Computed values

formula  case  functional  remark  result
hydroxylated monoclinic HfO₂(-111) surface (2.3 terminal OH/nm², 2.3 bridging OH/nm²)  O atom (bonded to H and C; donating an H bond to O) of intact adsorbed acetic acid, coverage 0.76 per nm²  r2SCAN ΔSCF on r2SCAN+rVV10 geometries  its lab check passed, but had no case like this; at best metastable, as a reacted form is lower  O 1s core-electron binding energy (CEBE) from the adsorbate-free substrate's vacuum level on a scale anchored to one measured line 538.25 eV; O 1s core-level shift with respect to the substrate line 3.05 eV; initial-state contribution to the substrate-referenced oxygen 1s binding-energy shift 1.56 eV; final-state (screening) contribution to the O 1s binding energy shift from the substrate line 1.49 eV
a-SiO₂ (4.1 Si-CH₃/nm²)  O atom (in CO2; bonded to C, and to Si of the surface) of reacted CO2 (turned into C2H3O2 (with CH3 from the slab, on Si)), coverage 0.69 per nm²  HSE06 ΔSCF on r2SCAN+rVV10 geometries  its lab check passed, but had no case like this; one small patch, and a learned potential made the glass; other products may be lower  O 1s core-electron binding energy (CEBE) from the adsorbate-free substrate's vacuum level on a scale anchored to one measured line 537.91 eV; O 1s core-level shift with respect to the substrate line 0.64 eV
clean α-Al₂O₃(0001)  O atom (bonded to H and C, and to Al of the surface) of intact adsorbed MeOH, coverage 0.73 per nm²  HSE06 ΔSCF on r2SCAN+rVV10 geometries  -  O 1s core-electron binding energy (CEBE) from the adsorbate-free substrate's vacuum level on a scale anchored to one measured line 540.32 eV; O 1s core-level shift with respect to the substrate line 5.08 eV